Simulation summary

PET-MAD-S 1.6 (machine-learned potential) run on hexagonal Tl3Br2I (P-6m2, hexagonal) finished: enthalpy of formation = -1.00 eV/atom